Simulation summary

C14H4Cl2N2O6 in P21/c; r²SCAN+rVV10 shifted to the HSE06 gap; onset of direct absorption at 1 per μm: 3.19 eV; computed onset above band gap: 0.03 eV; onset of direct absorption at 10 per μm: 3.30 eV; direct absorption at 589 nm: 0.00 per μm; efficiency of an ideal solar cell 0.5 μm thick by direct absorption: 2.7 %